First-principles data

| Crystal | System | Theory | Diffusion energy barrier [eV] |
|---|---|---|---|
| bcc molybdenum | molybdenum-vacancy-assisted migration of molybdenum-site zirconium, path: the lowest for long-range travel | RPBE | 1.33 |